low-density a-InGaZnO₄ model with ρ = 4.75 g·cm⁻³, In atom (bonded to 5 O; 3.54 Å from the defect) at an O vacancy (charge +2; the missing O was bonded to 1 In and 3 Zn; nearest metals In at 2.0 Å, Zn at 2.0 Å, Zn at 2.3 Å, Zn at 3.1 Å and Zn at 3.2 Å); DFT-r2SCAN (remark: such values missed their lab check, which had only other elements; a learned potential made the glass; the sign means little, as η is near 1); quadrupole coupling constant C_Q of ¹¹⁵In: -211 MHz; asymmetry parameter of the nuclear quadrupole interaction: 0.96